DFT results

SrPr$_2$Al$_2$O$_7$ [I4/mmm, tetragonal] by r2SCAN+rVV10 (remark: or more) => hole mass in the heaviest direction 50 mₑ
Ba$_2$LaIn$_4$B$_4$N$_4$ [R3m, rhombohedral] by r2SCAN meta-GGA (remark: the magnetic order is undecided) => largest atomic moment 0.06 μB, magnetisation 0.03 T, size of the spin polarisation at Fermi level 57 %
La$_3$BiO$_6$ [Ia$\bar{3}$, cubic] by HSEsol => calculated least direct gap 3.54 eV, calculated band gap with spin-orbit coupling 3.13 eV, density 6.82 g/cm³, energy above competing phases 55 meV/atom
TlPrF4 [Pnma] by r2SCAN meta-GGA => volume 16.5 Å³/atom